compound; case; theory; ∠(N–Hf–O)_max [degrees]
gaseous Hf(NMe2)3(OEt)⁺; doublet, cation of: tris(dimethylamido)(ethoxo)hafnium; ωB97X-D3(BJ); 117
gaseous Hf(NMe2)3(OMe)⁺; doublet, cation of: tris(dimethylamido)(methoxo)hafnium; ωB97X-D3(BJ); 118